Calculated properties

* baddeleyite-type TiO2 [P21/c], (001) surface, 12.3 Å film: PBE electron affinity χ 4.9 eV [experiment: TiO2 (phase not stated): electron affinity = 4.1 eV (from conduction band minimum versus vacuum)]
* GaP [R-3m], Ga_i[0], 28-atom cell, Ga-rich: SCAN (remark: doubtful: it includes the strain energy of another functional's geometry) E_form 3.0 eV
* TaMo [Cmmm], (100) surface plane, 8.0 Å film: PBEsol DOS within ~0.2 eV of E_F 1.113 states/eV per atom
* Cs3TlPb4Br12 [Pm]: PET-OMAD-S (machine-learned potential) heat of formation -1.3 eV/atom
* Zr3Ga2 [P4/mbm], (100) surface plane, 10.9 Å film: PBEsol work function φ 3.7 eV
* CoNi [P4/mmm], (110) surface plane, 3.5 Å film: PBEsol work function φ 4.9 eV
* Pd3IrCo12 [P-6m2]: PBEsol DOS within ~0.4 eV of E_F 1.005 states/eV per atom, spin polarisation of the electronic states near the Fermi level -47.59 %, largest single-site spin moment (m_max) 1.826 Bohr magnetons, IrCo3–PdCo3 mixing energy (P-6m2 endmembers as reference) 16.07 meV per atom
* RuNiAl2 [P4/mmm], (110) surface plane, 8.5 Å film: PBE DOS within ~0.2 eV of E_F 0.544 states/eV per atom
* Ta2CN [Imm2], (100) surface, 6.0 Å film: PBEsol average nearest-neighbor distance 2.094 angstrom, film thickness measured between the outermost atomic centers 4.315 angstrom, min. internuclear distance 2.007 angstrom
* NiPdCo4S8 [F-43m]: PET-OMat-S (machine-learned potential) max. Γ phonon freq. (computed cell) 411.6 cm^-1, NiCo2S4–PdCo2S4 mixing energy (I41/amd endmembers as reference) 6.089 meV per atom
* InGa3C3 [P-6m2]: PBEsol heat of formation 0.7 eV/atom
* PdPtTe2 [P2_1/m]: PBEsol cell parameter a 6.885 angstrom, cell parameter along the b axis 3.970 angstrom, c-axis lattice parameter 6.902 angstrom, mass density 10.39 g/cm³, average nearest-neighbor distance 2.596 angstrom, β angle of the conventional unit cell 109.5 deg